Y2Pt5Zn5 (Pmmm) by r2SCAN -> unscreened plasma frequency 5.00 eV, r.m.s. Fermi speed 6.33 ×10⁵ m/s, λ × ρ0 13.7 ×10⁻¹⁶ Ω m², minimum plasma frequency 4.07 eV, maximum plasma frequency 6.16 eV, ρ0λ along the best axis 9.51 ×10⁻¹⁶ Ω m²
Al4 Au3 Ca2 Pt1 (P-4m2) by r2SCAN -> modulus of elasticity in shear 24.9 GPa, Young's modulus 68.4 GPa, transverse contraction ratio 0.38, crystallographic density Dx 8.19 g/cc, bulk modulus −V(∂P/∂V) 89.9 GPa, universal anisotropic index 0.95
Cr2 In2 Mn1 S6 (C2/m) by r2SCAN -> DOS(EF) 0.11 per eV per atom
iron dichloride (C2/m) by r2SCAN+U+rVV10 -> bulk modulus B0 26 GPa [experiment: FeCl2 (R-3m): bulk modulus = 35.3 GPa]
Cl8 Np1 Sn2 Tl1 (P-1) by r2SCAN+rVV10 -> net spin moment 0.33 Bohr magnetons per atom
Ag3 Y1 Zn8 (P3m1) by r2SCAN -> atomic volume 16.1 Å3/atom
Ag2 Cu1 Se4 Te1 (I-4) by r2SCAN+rVV10 -> silver 4d density of states at the Fermi energy per eV per silver atom 0.17, copper 3d density of states at the Fermi energy per eV per copper atom 0.49, tellurium 5s density of states at the Fermi energy per eV per tellurium atom 0.31, tellurium 5p density of states at the Fermi energy per eV per tellurium atom 0.061, selenium 4p density of states at the Fermi energy per eV per selenium atom 0.77
Ca5AuZn4 (P4/mmm) by r2SCAN -> interband ε2 at 0.5 eV 46, interband ε2 at 0.75 eV 17, interband ε2 at 1 eV 8.3, interband ε2 at 1.25 eV 5.2, interband ε2 at 1.5 eV 4.1, interband ε2 at 2 eV 4.7
Au2 Pd5 Y1 (Pbam) by r2SCAN -> ρλ along the worst axis 31.7 ×10⁻¹⁶ Ω m²
Hg2 O5 Re1 (P-1) by r2SCAN+rVV10 -> second-order elastic constant C44 17.0 GPa, second-order elastic constant C55 7.5 GPa, second-order elastic constant C66 12.3 GPa, second-order elastic constant C14 2.5 GPa, second-order elastic constant C15 -1.7 GPa, second-order elastic constant C16 -2.3 GPa
Cu6Zn5Al (Cmmm) by r2SCAN -> atomic volume 12.5 Å3/atom
C4H2O4Pb (P2_1/c) by r2SCAN+rVV10 -> B/G 1.73, vl 3.02 km/s, shear-wave speed cs 1.72 km/s, Debye sound velocity vD 1.91 km/s, θD 252 K, minimum lattice contribution to the thermal conductivity 0.70 W/(m K)